- monoclinic InGaZnO₄ (IGZO) (space group No. 10), vacancy–H defect pair (Va_O–Hᵢ), ordered-cation cell, O site, neighbours 3 In + 1 Zn, d_avg = 2.12 Å, M = 1 μB (q = +2), M = 0 μB (q = +1), metastable at q = +1: DD-r²SCAN (remark: one charge is never the lowest (negative U); the pair isn't bound at some charges) generalised configuration coordinate offset ΔQ between the +2 and +1 charge states 7.01 amu^½ Å, largest single-atom relaxation between charge states +2 and +1 0.77 Å
- beta-silicon nitride, substitutional Rh impurity at the Si site, net magnetization 1 μB (q = -2), 0 μB (q = -3), metastable geometry for q = -2: DFT-r2SCAN (remark: one charge is never the lowest (negative U); the spin is unsure) generalised configuration coordinate offset ΔQ between the -2 and -3 charge states 9.04 amu^½ Å, largest single-atom relaxation between charge states -2 and -3 1.21 Å